Computed values

## Ga<sub>4</sub>NPAs<sub>2</sub> in I-4, (001) biaxial strain, ε<sub>∥</sub> = +2%, ε<sub>⊥</sub> = 0
HSE06@PBE results
calculated electronic band gap: 0.9 eV

## tetragonal HfO<sub>2</sub>, (001) biaxial strain, ε<sub>∥</sub> = -1.5%, ε<sub>⊥</sub> = 0
HSE06@PBE results
calculated electronic band gap: 6.4 eV
experiment: unstrained HfO2 (amorphous): band gap = 5.7 eV (electron energy loss spectroscopy)

## Sn4S2SeTe, sheet, on the lattice of Ge4S2SeTe
PBE results
calculated electronic band gap: 0.4 eV

## Sr2ZnN2 in I4/mmm
HSE06@PBE results
calculated electronic band gap: 1.8 eV